Computed values

Within r2SCAN+rVV10, RbNbOI4 (C2, no. 5) is found to have an intralayer electron effective mass of 1.4 m_0, an electron effective mass m_n* (density of states) of 2.6 m_0, an electron effective density of states (Nc) at 300 K of 1e+20 cm⁻³, a CB1–CB2 separation of 0.97 eV, a hole mass of 1.1 m_0 and a m_h* (∥ layers) of 0.82 m_0.
Ba3BeON2 (P4/mmm, no. 123) was studied in DFT (r2SCAN), where its enthalpy of formation equals -1.39 eV atom⁻¹.
Within DFT (r2SCAN), WCrMnGa (F-43m, no. 216) is found to have a W 5d PDOS at E_F (states/eV/W atom) of 0.22, a Cr 3d PDOS at E_F (states/eV/Cr atom) of 1.44, a Mn 3d PDOS at E_F (states/eV/Mn atom) of 1.10, a Ga 4s PDOS at E_F (states/eV/Ga atom) of 0.055 and a Ga 4p PDOS at E_F (states/eV/Ga atom) of 0.070.
Within DFT (r2SCAN), ZnIn (Pm-3m, no. 221) is found to have an absorption cross section per particle volume (C_abs/V) for a small sphere immersed in water, 400 to 700 nm of 1.2 μm²/μm³ and an absorption cross section per particle volume (C_abs/V) for a small sphere immersed in water, 700 to 1350 nm of 0.25 μm²/μm³.
La5Sn2Ge (Pbam) was studied in DFT (r2SCAN), where its Fermi-level density of states equals 0.52 per eV per atom.
PbYAgF6 (P-31c, no. 163) was studied in hybrid DFT (HSE06), where its calculated electronic band gap equals 5.13 eV.
Ta2NiRuSn2 (I-42d, no. 122) was studied in DFT (r2SCAN), where its formation energy relative to the convex hull equals 0.0 meV atom⁻¹, its E_coh per atom equals 5.85 eV atom⁻¹, its D_calc equals 11.27 g/cm³ and its ΔE_f with SOC equals -0.283 eV atom⁻¹.
Within DFT (r2SCAN), Zr4SiN2 (Cmcm, no. 63) is found to have a principal EFG component V_zz at the Si site of -1.58 ×10²¹ V/m², an asymmetry parameter η of the Si EFG tensor of 0.73, a principal EFG component V_zz at the N site of -1.49 ×10²¹ V/m², an asymmetry parameter η of the N EFG tensor of 0.80, an unsigned quadrupole coupling constant (QCC) of N of 0.737 MHz and a highest NQR transition frequency for N of 0.699 MHz.
Within DFT (r2SCAN), CaLaPt4In2 (P-6m2, no. 187) is found to have a C11 of 168 GPa, a C12 of 106 GPa, a C13 of 67.5 GPa, a C33 of 127 GPa and a C44 of 37.1 GPa.
Within r2SCAN+U, CsV2P5O16 (Pc, no. 7) is found to have a principal EFG component V_zz at the Cs site of 5.07 ×10²¹ V/m², an asymmetry parameter η of the Cs EFG tensor of 0.63, an unsigned quadrupole coupling constant (QCC) of Cs of 0.420 MHz and a highest NQR transition frequency for Cs of 0.086 MHz.
Within r2SCAN+rVV10, HgAuSe (C2/m, no. 12) is found to have a hole DOS mass m_dh of 0.72 m_0, a hole effective density of states (Nv) at 300 K of 1.5e+19 cm⁻³ and an E(VB) − E(VB−1) of 0.85 eV.
YbNiC2 (Amm2) was studied in DFT (r2SCAN), where its optical reflectivity R at 450 nm equals 35 %, its optical reflectivity R at 550 nm equals 36 %, its optical reflectivity R at 633 nm equals 40 % and its optical reflectivity R at 650 nm equals 41 %.
Mg2Pd3Sb2 (R3m, no. 160) was studied in DFT (r2SCAN), where its reflectance dip wavelength equals 630 nm and its reflectivity at the dip wavelength equals 25 %.
YScSe3 (Pnma) was studied in r2SCAN shifted to the HSE06 gap, where its long-wavelength index of refraction equals 2.79, its high-frequency relative permittivity equals 7.80, its optical constant n at 589 nm equals 3.13, its long-wavelength refractive-index anisotropy equals 0.078, its birefringence Δn at 589 nm equals 0.126 and its threshold energy for direct absorption of 1 per micrometer equals 2.52 eV.
Within DFT (r2SCAN), Nb6RhZn (I4/mmm, no. 139) is found to have a Nb 4d PDOS at E_F (states/eV/Nb atom) of 0.71, a Rh 4d PDOS at E_F (states/eV/Rh atom) of 0.56 and a Zn 3d PDOS at E_F (states/eV/Zn atom) of 0.015.
Within r2SCAN+rVV10 shifted to the HSE06 gap, C10H14N2NiO6 (P21, no. 4) is found to have a threshold energy for direct absorption of 1 per micrometer of 4.20 eV, a calculated absorption onset energy minus bandgap of 0.05 eV, a threshold energy for direct absorption of 10 per micrometer of 4.74 eV, a coefficient of direct absorption for 589 nm light of 0.00 per μm and an ideal solar cell efficiency for a 0.5 μm thick absorber with direct absorption only of 0.0 %.